At the DFT-r2SCAN level, Sn<sub>Mg</sub> in AlB2-type MgB<sub>2</sub> (1 in 24) shows a lattice parameter a of 3.076 Å, a c of 3.516 Å, an average bond length at the dopant site (12 nearest neighbors) of 2.532 Å and a volume change per atom of 0.638 %.
At the DFT-r2SCAN level, Au5Cu4Ga2 [C2/m] shows a lattice parameter a of 8.788 Å, a length of lattice vector b of 3.867 Å, a c of 9.964 Å, a crystal density of 13.86 g/cm3, a mean distance to the closest neighbouring atom of 2.647 Å and a lattice angle β of the conventional cell of 102.7 °.